Calculated properties

a-GaZnO (Ga:Zn = 1:5), O atom (bonded to 2 Ga and 2 Zn; to 2 Ga and 1 Zn without the defect; 3.09 Å from the defect) at an O vacancy holding one H (charge -1; as H on metal; the missing O was bonded to 4 Zn; nearest metals Zn at 1.6 Å, Zn at 1.8 Å, Zn at 1.8 Å, Zn at 2.5 Å and Zn at 3.4 Å) / r²SCAN (remark: such values missed their lab check; a learned potential made the glass; metals trap two of the electrons, and in HSE06 such forms are almost never as stable as charge +1) / ¹⁷O quadrupole coupling constant (C_Q): 3.72 MHz / EFG tensor asymmetry: 0.89
a-InZnO (In:Zn = 1:5), O atom (bonded to 4 Zn at 1.91 to 2.05 Å), defect-free, melt-quenched sample 4 / r²SCAN (remark: such values missed their lab check; a learned potential made the glass) / ¹⁷O quadrupole coupling constant (C_Q): 1.81 MHz / EFG tensor asymmetry: 0.89
amorphous indium gallium zinc oxide with an atomic ratio of In:Ga:Zn = 3:1:2, O atom (bonded to 3 In and 1 Ga; 3.87 Å from the defect) at an O vacancy (charge +2; the missing O was bonded to 2 In, 1 Ga and 1 Zn; nearest metals In at 2.0 Å, Ga at 2.1 Å, In at 2.6 Å, Zn at 2.8 Å and Zn at 3.2 Å) / LAK on r2SCAN geometries (remark: such values missed their lab check; a learned potential made the glass; includes a lasting rearrangement of the glass; the sign means little, as η is near 1) / ¹⁷O quadrupole coupling constant (C_Q): 2.97 MHz
amorphous indium gallium zinc oxide with an atomic ratio of In:Ga:Zn = 3:2:1, O atom (bonded to 1 In and 2 Ga; 3.07 Å from the defect) at an O vacancy holding two H (charge +2; as one H on metal and a hydroxyl; the missing O was bonded to 2 In, 1 Ga and 1 Zn; nearest metals Zn at 1.8 Å, Ga at 1.9 Å, In at 2.8 Å, In at 2.8 Å and In at 3.2 Å) / HSE06 on r2SCAN geometries (remark: such values missed their lab check; a learned potential made the glass) / ¹⁷O quadrupole coupling constant (C_Q): 6.54 MHz
amorphous In-Ga oxide (In:Ga = 3:1), O atom (bonded to 4 In; 3.78 Å from the defect) at an O vacancy (charge 0; the missing O was bonded to 3 In; nearest metals In at 1.6 Å, In at 1.8 Å, In at 2.3 Å, Ga at 3.6 Å and In at 3.8 Å) / LAK on r2SCAN geometries (remark: such values missed their lab check; a learned potential made the glass) / ¹⁷O quadrupole coupling constant (C_Q): 2.30 MHz
a-InZnO (In:Zn = 2:1), O atom (bonded to 2 In and 2 Zn; 3.03 Å from the defect) at an O vacancy (charge +2; the missing O was bonded to 3 In; nearest metals In at 2.1 Å, In at 2.5 Å, In at 2.8 Å, Zn at 3.0 Å and Zn at 3.3 Å) / HSE06 on r2SCAN geometries (remark: such values missed their lab check; a learned potential made the glass; includes a lasting rearrangement of the glass) / ¹⁷O quadrupole coupling constant (C_Q): 3.63 MHz
amorphous indium gallium zinc oxide with an atomic ratio of In:Ga:Zn = 1:4:1, O atom (bonded to 2 In, 1 Ga and 1 Zn; to 1 In, 1 Ga and 1 Zn without the defect; 3.90 Å from the defect) at an O vacancy holding one H (charge -1; as H on metal; the missing O was bonded to 2 Ga; nearest metals Ga at 1.9 Å, Ga at 2.3 Å, Zn at 2.6 Å, Ga at 2.9 Å and Zn at 3.0 Å) / r²SCAN (remark: such values missed their lab check; a learned potential made the glass; metals trap two of the electrons, and in HSE06 such forms are almost never as stable as charge +1; the sign means little, as η is near 1) / ¹⁷O quadrupole coupling constant (C_Q): -3.44 MHz / EFG tensor asymmetry: 0.94
a-GaZnO (Ga:Zn = 2:1), O atom (bonded to 3 Ga; 3.38 Å from the defect) at an O vacancy with two H 3.4 and 5.8 Å away (charge +2; as one H on metal and a hydroxyl; the missing O was bonded to 2 Ga and 1 Zn; the metals nearest to the vacant site are Ga at 1.7 Å, Ga at 2.0 Å, Zn at 2.2 Å, Ga at 3.3 Å and Zn at 3.4 Å) / HSE06 on r2SCAN geometries (remark: such values missed their lab check; a learned potential made the glass; includes a lasting rearrangement of the glass) / ¹⁷O quadrupole coupling constant (C_Q): 5.95 MHz
amorphous indium gallium zinc oxide with an atomic ratio of In:Ga:Zn = 2:1:2, O atom (bonded to 1 In, 1 Ga and 2 Zn; 2.85 Å from the defect) at an O vacancy with one H 3.5 Å away (charge -1; as H on metal; the missing O was bonded to 2 In and 1 Zn; the metals nearest to the vacant site are In at 1.6 Å, Zn at 1.7 Å, Zn at 1.8 Å, In at 3.6 Å and Zn at 4.0 Å) / LAK on r2SCAN geometries (remark: such values missed their lab check; a learned potential made the glass; metals trap two of the electrons, and in HSE06 such forms are almost never as stable as charge +1) / ¹⁷O quadrupole coupling constant (C_Q): 1.64 MHz
amorphous In-Ga-Zn oxide (In:Ga:Zn = 1:3:6), O atom (bonded to 2 Ga and 1 Zn at 1.83 to 1.96 Å), defect-free, quenched sample 6 / HSE06 on r2SCAN geometries (remark: such values missed their lab check; a learned potential made the glass) / ¹⁷O quadrupole coupling constant (C_Q): 5.31 MHz
amorphous Ga-Zn oxide (Ga:Zn = 5:1), O atom (bonded to 3 Ga; 3.02 Å from the defect) at an O vacancy (charge +2; the missing O was bonded to 4 Ga; nearest metals Ga at 2.0 Å, Ga at 2.1 Å, Ga at 2.3 Å, Ga at 2.4 Å and Ga at 3.6 Å) / HSE06 on r2SCAN geometries (remark: such values missed their lab check; a learned potential made the glass) / ¹⁷O quadrupole coupling constant (C_Q): 5.82 MHz
a-InGaO (In:Ga = 1:5), O atom (bonded to 3 Ga; 2.55 Å from the defect) at interstitial H (charge -1; as a hydroxyl; nearest metals Ga at 2.5 Å, Ga at 2.6 Å, Ga at 2.8 Å, Ga at 3.0 Å and Ga at 3.2 Å) / r²SCAN (remark: such values missed their lab check; a learned potential made the glass; metals trap two of the electrons, and in HSE06 such forms are almost never as stable as charge +1; includes a lasting rearrangement of the glass) / ¹⁷O quadrupole coupling constant (C_Q): 5.47 MHz / EFG tensor asymmetry: 0.58
amorphous In2O3, O atom (bonded to 4 In; 3.06 Å from the defect) at an O vacancy holding one H (charge +1; as H on metal; the missing O was bonded to 4 In; nearest metals In at 2.0 Å, In at 2.1 Å, In at 2.2 Å, In at 2.9 Å and In at 3.5 Å) / HSE06 on r2SCAN geometries (remark: such values missed their lab check; a learned potential made the glass) / ¹⁷O quadrupole coupling constant (C_Q): 1.89 MHz
amorphous indium gallium zinc oxide with an atomic ratio of In:Ga:Zn = 5:1:6, O atom (bonded to 1 In, 1 Ga and 2 Zn at 1.88 to 2.17 Å), defect-free, melt-quenched sample 5 / HSE06 on r2SCAN geometries (remark: such values missed their lab check; a learned potential made the glass) / ¹⁷O quadrupole coupling constant (C_Q): -1.75 MHz
a-InGaO (In:Ga = 1:1), O atom (bonded to 2 In and 1 Ga at 1.88 to 2.32 Å), defect-free, melt-quenched sample 7 / HSE06 on r2SCAN geometries (remark: such values missed their lab check; a learned potential made the glass) / ¹⁷O quadrupole coupling constant (C_Q): 7.45 MHz
amorphous In-Ga-Zn oxide (In:Ga:Zn = 2:3:1), O atom (neighbours Ga at 1.91 Å (which has 4 O), In at 2.10 Å (5 O), In at 2.17 Å (6 O), Zn at 2.19 Å (5 O); 2.64 Å from the defect) at an O vacancy holding one H (charge -1; as H on metal; the missing O was bonded to 1 In, 2 Ga and 1 Zn; nearest metals Ga at 1.6 Å, Ga at 1.8 Å, Zn at 2.5 Å, In at 2.8 Å and Ga at 3.3 Å) / r²SCAN (remark: such values missed their lab check; a learned potential made the glass; metals trap two of the electrons, and in HSE06 such forms are almost never as stable as charge +1) / ¹⁷O quadrupole coupling constant (C_Q): 3.06 MHz / EFG tensor asymmetry: 0.42
glassy Ga2O3, O atom (bonded to 3 Ga; 3.93 Å from the defect) at an O vacancy (charge 0; the missing O was bonded to 2 Ga; nearest metals Ga at 1.4 Å, Ga at 1.6 Å, Ga at 2.7 Å, Ga at 3.6 Å and Ga at 3.6 Å) / LAK on r2SCAN geometries (remark: such values missed their lab check; a learned potential made the glass) / ¹⁷O quadrupole coupling constant (C_Q): 4.78 MHz
amorphous indium gallium zinc oxide with an atomic ratio of In:Ga:Zn = 4:1:1, O atom (bonded to 2 In and 2 Zn at 1.96 to 2.24 Å), defect-free, melt-quenched sample 6 / r²SCAN (remark: such values missed their lab check; a learned potential made the glass) / ¹⁷O quadrupole coupling constant (C_Q): -1.02 MHz / EFG tensor asymmetry: 0.69
a-InGaO (In:Ga = 1:2), O atom (bonded to 1 In and 3 Ga; to 3 Ga without the defect; 2.42 Å from the defect) at an O vacancy holding one H (charge +1; as H on metal; the missing O was bonded to 1 In and 2 Ga; nearest metals Ga at 1.8 Å, Ga at 1.9 Å, In at 2.1 Å, Ga at 3.0 Å and Ga at 3.3 Å) / HSE06 on r2SCAN geometries (remark: such values missed their lab check; a learned potential made the glass) / ¹⁷O quadrupole coupling constant (C_Q): 3.56 MHz
amorphous indium gallium zinc oxide with an atomic ratio of In:Ga:Zn = 1:2:1, O atom (neighbours Ga at 1.84 Å (which has 4 O), Ga at 1.85 Å (4 O), Ga at 2.03 Å (5 O); 2.85 Å from the defect) at interstitial H (charge -1; as H on metal; nearest metals Ga at 1.5 Å, Ga at 2.6 Å, Ga at 2.8 Å, Ga at 3.4 Å and Zn at 3.4 Å) / r²SCAN (remark: such values missed their lab check; a learned potential made the glass; usually not the lowest form at this charge; includes a lasting rearrangement of the glass) / ¹⁷O quadrupole coupling constant (C_Q): 6.59 MHz / EFG tensor asymmetry: 0.34
low-density non-crystalline InGaZnO4 (mass density 4.75 g/cm³), O atom (bonded to 1 Ga and 2 Zn; 2.50 Å from the defect) at an O vacancy (charge +2; the missing O was bonded to 1 In and 3 Zn; nearest metals Zn at 2.0 Å, Zn at 2.5 Å, In at 2.5 Å, Zn at 2.9 Å and Zn at 3.2 Å) / HSE06 on r2SCAN geometries (remark: such values missed their lab check; a learned potential made the glass) / ¹⁷O quadrupole coupling constant (C_Q): 4.68 MHz
a-InZnO (In:Zn = 1:1), O atom (bonded to 3 In; to 3 In and 1 Zn without the defect; 2.59 Å from the defect) at an O vacancy (charge +2; the missing O was bonded to 1 In and 2 Zn; nearest metals Zn at 2.1 Å, Zn at 2.1 Å, In at 2.5 Å, In at 3.4 Å and Zn at 3.5 Å) / HSE06 on r2SCAN geometries (remark: such values missed their lab check; a learned potential made the glass) / ¹⁷O quadrupole coupling constant (C_Q): 6.00 MHz
amorphous indium gallium zinc oxide with an atomic ratio of In:Ga:Zn = 1:1:2, O atom (bonded to 1 Ga and 2 Zn at 1.84 to 1.97 Å), defect-free, melt-quenched sample 7 / r²SCAN (remark: such values missed their lab check; a learned potential made the glass) / ¹⁷O quadrupole coupling constant (C_Q): 5.02 MHz / EFG tensor asymmetry: 0.39
amorphous In-Zn oxide (In:Zn = 1:2), O atom (bonded to 1 In and 3 Zn; 2.69 Å from the defect) at interstitial H (charge -1; as a hydroxyl; nearest metals Zn at 2.4 Å, Zn at 2.4 Å, Zn at 2.4 Å, Zn at 2.4 Å and In at 2.5 Å) / r²SCAN (remark: such values missed their lab check; a learned potential made the glass; it may ionize in a larger cell; metals trap two of the electrons, and in HSE06 such forms are almost never as stable as charge +1; the sign means little, as η is near 1) / ¹⁷O quadrupole coupling constant (C_Q): -2.57 MHz / EFG tensor asymmetry: 0.90
amorphous indium gallium zinc oxide with an atomic ratio of In:Ga:Zn = 3:1:1, O atom (bonded to 2 In and 1 Ga at 1.87 to 2.03 Å), defect-free, melt-quenched sample 7 / r²SCAN (remark: such values missed their lab check; a learned potential made the glass) / ¹⁷O quadrupole coupling constant (C_Q): 5.36 MHz / EFG tensor asymmetry: 0.10
a-InGaO (In:Ga = 2:1), O atom (bonded to 2 In and 2 Ga at 1.87 to 2.33 Å), defect-free, melt-quenched sample 4 / r²SCAN (remark: such values missed their lab check; a learned potential made the glass) / ¹⁷O quadrupole coupling constant (C_Q): -2.62 MHz / EFG tensor asymmetry: 0.66
amorphous In-Ga-Zn oxide (In:Ga:Zn = 2:1:3), O atom (bonded to 2 In, 1 Ga and 1 Zn at 1.84 to 2.20 Å), defect-free, quenched sample 3 / HSE06 on r2SCAN geometries (remark: such values missed their lab check; a learned potential made the glass) / ¹⁷O quadrupole coupling constant (C_Q): -1.80 MHz
amorphous indium gallium zinc oxide with an atomic ratio of In:Ga:Zn = 5:1:3, O atom (bonded to 2 In and 1 Ga; 2.45 Å from the defect) at an O vacancy holding two H (charge 0; as two H on metals; the missing O was bonded to 2 In, 1 Ga and 1 Zn; nearest metals Zn at 2.1 Å, Ga at 2.1 Å, In at 2.2 Å, In at 2.3 Å and In at 3.4 Å) / r²SCAN (remark: such values missed their lab check; a learned potential made the glass) / ¹⁷O quadrupole coupling constant (C_Q): 4.54 MHz / EFG tensor asymmetry: 0.15
a-GaZnO (Ga:Zn = 1:1), O atom (bonded to 3 Ga; 3.16 Å from the defect) at an O vacancy (charge 0; the missing O was bonded to 2 Ga and 1 Zn; nearest metals Ga at 1.2 Å, Ga at 1.6 Å, Zn at 2.1 Å, Zn at 2.8 Å and Ga at 3.2 Å) / HSE06 on r2SCAN geometries (remark: such values missed their lab check; a learned potential made the glass) / ¹⁷O quadrupole coupling constant (C_Q): 5.74 MHz
a-InZnO (In:Zn = 5:1), O atom (bonded to 2 In and 1 Zn; 3.25 Å from the defect) at interstitial H (charge -1; as H on metal; nearest metals In at 1.8 Å, In at 2.3 Å, In at 2.4 Å, In at 3.6 Å and In at 3.7 Å) / LAK on r2SCAN geometries (remark: such values missed their lab check; a learned potential made the glass; usually not the lowest form at this charge; includes a lasting rearrangement of the glass) / ¹⁷O quadrupole coupling constant (C_Q): 3.35 MHz
amorphous indium gallium zinc oxide with an atomic ratio of In:Ga:Zn = 4:2:3, O atom (bonded to 3 In; 2.90 Å from the defect) at an O vacancy with one H 2.8 Å away (charge -1; as H on metal; the missing O was bonded to 3 In; the metals nearest to the vacant site are In at 1.9 Å, In at 2.0 Å, In at 2.5 Å, In at 3.1 Å and In at 3.2 Å) / r²SCAN (remark: such values missed their lab check; a learned potential made the glass; metals trap two of the electrons, and in HSE06 such forms are almost never as stable as charge +1) / ¹⁷O quadrupole coupling constant (C_Q): 5.21 MHz / EFG tensor asymmetry: 0.23
amorphous indium gallium zinc oxide with an atomic ratio of In:Ga:Zn = 1:3:2, O atom (bonded to 3 Ga; 3.14 Å from the defect) at an O vacancy (charge 0; the missing O was bonded to 2 Ga and 1 Zn; nearest metals Ga at 1.7 Å, Ga at 1.7 Å, Zn at 2.8 Å, Ga at 3.2 Å and Ga at 3.3 Å) / r²SCAN (remark: such values missed their lab check; a learned potential made the glass) / ¹⁷O quadrupole coupling constant (C_Q): 4.99 MHz / EFG tensor asymmetry: 0.19